First-principles data

PBEsol run on Ga2InSb3 (Pmm2) finished: cell volume per atom = 30.5 A^3/atom
PBEsol run on Mg2SnPbS2Se2 (Cm), -2% uniaxial strain along [001] (remark: without LO-TO splitting) finished: ω_max(Γ) = 306 cm^-1